DFT results

- Ca4Fe6MoO16 (Fmm2): r2SCAN magnetic moment per atom 0.00 μ_B/atom
- Be2Cd2Se3Te (P3m1): HSE06@PBE calculated minimum direct band gap 2.027 eV
- NaInSe2 (R-3m): HSE06 calculated band gap Eg 1.86 eV
- Cd2MgZnS2Se2 (Fmm2), -1.6% uniaxial strain along [010]: PBE volume 25.4 Å³ per atom
- Nb8Ni2SnSi (P422): LDA DOS near EF (about ±0.4 eV) 0.868 states/eV per atom
- TiMoGeSi3 (C2), -1.5% biaxial strain in the (001) plane: PET-MAD-S 1.6 (machine-learned potential) volume 13.6 Å³ per atom
- CdMg2Bi2 (P-3m1): PBEsol B0 41 GPa
- MgAl2HfO6 (Imm2): HSE06@PBE calculated minimum direct band gap 5.717 eV